Simulation summary

We ran LDA on a neutral Sb interstitial in InGa5P5Sb (P3m1) (36-atom cell, from the pure elements) (remark: doubtful) and found that its ΔE_f is 3.09 eV.

We ran PBEsol on a neutral v_N center in sinoite (disilicon dinitride oxide) (30-atom cell, chemical potentials of the pure elements) and found that its ΔE_f is 5.64 eV.

When a neutral Zr_i center in SnZrBa2O6 (#123) (30-atom cell, chemical potentials of the pure elements) is calculated with RPBE (remark: doubtful: it includes the strain energy of another functional's geometry), the ΔE_f is 5.57 eV.

We ran PET-OMAD-S (machine-learned potential) on a neutral C_Ge center in Si2CGe (#160) (28-atom cell, chemical potentials of the pure elements) and found that its ΔE_f is -0.78 eV.